Computed values

C<sub>11</sub>H<sub>14</sub>N<sub>2</sub>OS in P-1 by r2SCAN+rVV10 -> field gradient Vzz (O) -15.3 ×10²¹ V/m², field gradient's asymmetry (O) 0.09, quadrupole coupling size (O) 9.49 MHz, highest NQR line (O) 2.84 MHz, field gradient Vzz (S) 20.5 ×10²¹ V/m², field gradient's asymmetry (S) 0.66
Ba<sub>4</sub>ONF<sub>2</sub> in P2/m by r2SCAN meta-GGA -> field gradient Vzz (O) -0.56 ×10²¹ V/m², field gradient's asymmetry (O) 0.77, quadrupole coupling size (O) 0.346 MHz, highest NQR line (O) 0.095 MHz, field gradient Vzz (N) 0.45 ×10²¹ V/m², field gradient's asymmetry (N) 0.12
CaYSbO in P4/nmm by r2SCAN meta-GGA -> elastic constant (C11) 130 GPa, elastic constant (C12) 88.1 GPa, elastic constant (C13) 23.6 GPa, elastic constant (C33) 134 GPa, elastic constant (C44) 22.8 GPa, elastic constant (C66) 80.1 GPa
Tl<sub>3</sub>HoSc<sub>2</sub>Se<sub>6</sub> in C2/m by r2SCAN+rVV10 -> volume 26 Å³ per atom
zinc germanium dinitride (ZnGeN<sub>2</sub>) in P2<sub>1</sub>/c by r2SCAN meta-GGA -> elastic constant (C44) 91.1 GPa, elastic constant (C55) 75.0 GPa, elastic constant (C66) 71.6 GPa, elastic constant (C15) 3.9 GPa, elastic constant (C25) 1.5 GPa, elastic constant (C35) 0.7 GPa
Au7Ga3 in P63mc by r2SCAN meta-GGA -> states at Fermi level with spin-orbit coupling 0.29 per eV per atom
Ba<sub>4</sub>GeBr<sub>3</sub> in P2/c by r2SCAN+rVV10 -> elastic constant (C46) 11.7 GPa
FeRh<sub>2</sub>Pt in I-4m2 by r2SCAN meta-GGA -> magnetic moment 1.1 μB per atom